First-principles data

At the r²SCAN+rVV10 level, GaN (wurtzite), La content 8.33% of cation sites ((0001) film at +2% biaxial strain, one quasi-random Ga44La4N48 cell) (remark: this method missed its lab check) shows an ε$_{∞}$,⊥ of 5.99 and an ε$_{zz}$^∞ (z ∥ c) of 5.97.

According to PBE0-D3(BJ)//ωB97X-D3(BJ), gaseous CuCp(CNMe) (name: (cyclopentadienyl)(methyl isocyanide)copper) (remark: not checked against measurements; the ion is at best metastable; a dipole-bound anion wouldn't show in this basis) has an AEA of 0.06 eV.

According to HSE06 (relaxed in HSE06), nitrogen substituting for oxygen in amorphous indium gallium zinc oxide (In:Ga:Zn = 3:1:1) (at an O site originally bonded to In at 2.12 Å, In at 2.24 Å, In at 2.34 Å, In at 2.37 Å) (remark: a learned potential made the glass; not checked against measurements, and a related check on crystals missed; one site in one model) has an energy of the oxygen vacancy filling reaction with half a molecule of N$_{2}$ (defect charge 0 unfilled and -1 filled, Fermi level at the conduction band minimum, negative if favoured) of 0.88 eV and an energy of the oxygen vacancy filling reaction with half a molecule of N$_{2}$ (defect charge +2 unfilled and -1 filled, Fermi level at the conduction band minimum, negative if favoured) of 1.86 eV.

At the rev-vdW-DF2 level, I-doped Rh(100) (one substitutional I in the topmost layer) (I relaxes off the site) (remark: metastable, as the impurity lies lower away from the site) shows an I height above the topmost atoms of the clean surface of 1.19 angstrom, an I displacement from the ideal lattice site of 1.19 angstrom, a minimum I–Rh interatomic distance of 2.88 angstrom, a Bader charge on I of -0.08 e and a max. host atom displacement of 0.04 angstrom.

At the r2SCAN level, the polar Pca2₁ phase of Hf$_{0.5}$Zr$_{0.5}$O$_{2}$ with 9.38 cat.% Pb and compensating vacancies on 4.69% of O sites (stress-free, one quasi-random Zr15Hf14Pb3O61 cell) (remark: not checked against measurements) shows a bulk modulus K (VRH) of 160 GPa and a polycrystalline shear modulus in the Hill approximation of 85 GPa.

According to LC-ωPBE-D3(BJ)/SMD//B3LYP-D4 with no outer waters and a literature proton hydration energy, the deprotonation of [SbF(OH)$_{2}$(H$_{2}$O)] to [SbF(OH)$_{3}$]⁻ and H⁺ in aqueous solution (remark: the same calculation in ωB97M-V/SMD missed its lab check; the method's mean absolute error on like measurements is 4.1 log units) has an acidity constant pK_a at 25 °C of 10.9.

According to r²SCAN + defect scattering theory, off-center N_Si in RhSi (#198) (remark: not checked against measurements; only the initial slope, as a whole at.% may add far less) has a residual resistivity per atomic percent in the dilute limit of 323 μΩ cm per at.%.

According to ωB97X-D3(BJ), gaseous Ti(C2H5)Br3 has a μ of 2.22 D.